Simulation summary

crystal & system & method & remark & result \\
\hline
Nb$_{4}$O$_{5}$(101) [P4$_{2}$/nmc]/GeS$_{2}$(001) [P2$_{1}$/c] & - & r²SCAN+rVV10 & - & shortest distance across 2.32 Å; interface dipole -1.80 eV \\
Mo$_{2}$GaC(0001) [P6$_{3}$/mmc]/K$_{2}$SiF$_{6}$(110) [Fm$\bar{3}$m] & - & r²SCAN+rVV10 & - & shortest distance across 2.22 Å; interface dipole 1.86 eV \\
TaN(10$\bar{1}$1) [P$\bar{6}$m2]/KErTe$_{2}$(0001) [R$\bar{3}$m] & - & r²SCAN+rVV10 & - & shortest distance across 3.17 Å; interface dipole 2.47 eV \\
Pnma IrSi(011) on Pnma GeS(100) & - & r²SCAN+rVV10 & - & shortest distance across 2.27 Å; interface dipole 0.43 eV \\
interface of InP with InAs$_{1-x}$P$_{x}$ (x = 0.8125) grown on InP(001) & - & HSE06 with spin–orbit coupling & - & electron barrier from the first layer into the second -0.083 eV; hole barrier from the first layer into the second -0.135 eV; theoretical first layer's gap 1.384 eV; theoretical second layer's gap 1.166 eV \\
Cu$_{2}$ZnGeSe$_{4}$(001) [I$\bar{4}$2m]/MoSe$_{2}$(0001) [P6$_{3}$/mmc] & - & r²SCAN+rVV10 with HSE06 band edges & - & valence offset (film less substrate) 0.53 eV; conduction offset (film less substrate) -0.08 eV \\
Re(0001)/MgTiO$_{3}$(0001) (ilmenite structure) & - & r²SCAN+rVV10 & this method failed a lab check: a work of adhesion's change between two substrates & work of separation 0.95 J/m²; work of adhesion (at most twice the metal's surface energy) 0.95 J/m²; contact angle 135 degrees \\
bilayer with Mo$_{x}$W$_{1-x}$Se$_{2}$ (x = 0.25) on top of MoS$_{2}$ & - & HSE06 with r²SCAN's spin-orbit shift & - & theoretical lower sheet's gap 2.074 eV; theoretical upper sheet's gap 1.741 eV \\
Hf$_{3}$Ge$_{2}$(100) [P4/mbm]/Cu$_{2}$CdSiSe$_{4}$(010) [Pmn2$_{1}$] & - & r²SCAN+rVV10 & this method failed a lab check: work of separation & work of separation 2.05 J/m² \\
P41212 Ti5Si4(001) on Fm-3m RbH(100) & - & r²SCAN+rVV10 & - & shortest distance across 1.90 Å; interface dipole 2.62 eV \\
Cl as an interstitial at the interface of MoSi2(110) on Si(111) & 1.95×10¹⁴ per cm² & r2SCAN & another sort of site lies lower; a nearly equal site gives another shift; a lone dopant may differ; an idealized interface; this method failed its lab check & electron barrier 0.40 eV; hole barrier 0.38 eV \\
YAg on an AlN(000$\bar{1}$) substrate & - & r2SCAN & - & interface energy 1.02 J/m² \\
SiO$_{2}$(100) [I$\bar{4}$2d]/CdS(110) [F$\bar{4}$3m] & - & r²SCAN+rVV10 with HSE06 band edges & - & valence offset (film less substrate) -3.08 eV; conduction offset (film less substrate) 2.64 eV \\
I-42d CdSnP2(101) on I-42d CdSnAs2(101), fit 3 & - & HSE06 & not checked against measurements & valence offset (film less substrate) -0.45 eV; conduction offset (film less substrate) 0.57 eV \\
Sc$_{2}$C(10$\bar{1}$0) [P$\bar{3}$m1]/YTaO$_{4}$(001) [P2/c] & - & r²SCAN+rVV10 with HSE06 band edges & this method failed a lab check: a barrier's change between two metals on one substrate & electron barrier 0.59 eV; hole barrier 5.04 eV \\
Nb$_{3}$Rh on a Si(110) substrate & - & r2SCAN & - & interface energy -0.12 J/m² \\
Th(110) [Fm$\bar{3}$m]/Sr$_{3}$GeO(100) [Pnma] & - & r²SCAN+rVV10 & this method failed a lab check: work of separation & work of separation 1.08 J/m² \\
As substituting for Si at the Er$_{3}$Si$_{5}$(0001)/Si(111) interface & 1.3×10¹⁴ atoms/cm² & r2SCAN & a lone dopant may differ; an idealized interface; this method failed its lab check & electron barrier 0.10 eV; hole barrier 0.68 eV \\
Fm-3m ZrN(100) on P63/mmc La(0001) & - & r²SCAN+rVV10 & - & work of separation 1.91 J/m²; shortest distance across 2.63 Å; contact potential -1.13 eV \\
NiTe$_{2}$(0001) [P$\bar{3}$m1]/Cu$_{2}$CdSiSe$_{4}$(010) [Pmn2$_{1}$] & - & r²SCAN+rVV10 & this method failed a lab check: work of separation & work of separation 0.45 J/m² \\
WSi$_{2}$(001) [I4/mmm]/InGaAs$_{2}$(100) [P$\bar{4}$m2] [zincblende (110)] & - & r²SCAN+rVV10 with HSE06 band edges & this method failed a lab check: a barrier's change between two metals on one substrate & electron barrier -0.01 eV; hole barrier 0.57 eV \\
GeTe(110) [Fm$\bar{3}$m]/InOF(101) [Fddd] & - & r²SCAN+rVV10 with HSE06 band edges & - & valence offset (film less substrate) 3.75 eV; conduction offset (film less substrate) 0.89 eV \\
interface of In$_{x}$Ga$_{1-x}$N (x = 0.125) with In$_{x}$Al$_{1-x}$N (x = 0.125) grown on GaN(0001) & - & HSE06 with spin–orbit coupling & this method failed a lab check: barrier for holes & hole barrier from the first layer into the second 0.605 eV \\
LaAlO$_{3}$(100) [Pm$\bar{3}$m]/AlGa$_{3}$N$_{4}$(010) [Cm] [wurtzite (11-20)] & - & r²SCAN+rVV10 & - & work of separation 2.66 J/m²; shortest distance across 1.86 Å; interface dipole -1.19 eV \\
Cr(110)/PbF$_{2}$(111) (fluorite structure) & - & r²SCAN+rVV10 & this method failed a lab check: a work of adhesion's change between two substrates & work of separation 1.26 J/m²; work of adhesion (at most twice the metal's surface energy) 1.26 J/m²; contact angle 127 degrees \\
crystalline Zr3AlC4 on amorphous Al2O3 with 2 O/nm² between them & - & r2SCAN & a learned potential made the glass; this method failed its lab check & effective work function 3.430 eV \\
C2/c Li3TaO4(001) on C2/c SrGa4O7(100) & - & r²SCAN+rVV10 with HSE06 band edges & - & valence offset (film less substrate) -0.54 eV; conduction offset (film less substrate) 1.24 eV \\
C2/m NbAs2(001) on Pbcn AlTaO4(010) & - & r²SCAN+rVV10 & this method failed a lab check: work of separation & work of separation 1.65 J/m² \\
Cm AlGa3N4(010) [wurtzite (11-20)] on P63mc InN(10-10) & - & r²SCAN+rVV10 & - & work of separation 1.92 J/m²; shortest distance across 1.54 Å; interface dipole -0.01 eV \\
β-Al0.75In0.25GaO3/β-AlGaO3 on β-Al0.75In0.25GaO3(−201) & - & a dielectric-dependent hybrid with spin–orbit coupling & this method failed a lab check: barrier for holes & hole barrier from the first layer into the second 0.229 eV \\
MnAl(001) [P4/mmm]/HgCdTe$_{2}$(001) [P$\bar{4}$m2] [zincblende (100)] & - & r²SCAN+rVV10 with HSE06 band edges & this method failed a lab check: a barrier's change between two metals on one substrate & electron barrier -0.51 eV; hole barrier 0.94 eV \\
bilayer with GeS on top of BiOI & - & r²SCAN+rVV10 with HSE06 band edges & this method failed a lab check: barrier for holes & hole barrier from the lower sheet into the upper -1.308 eV \\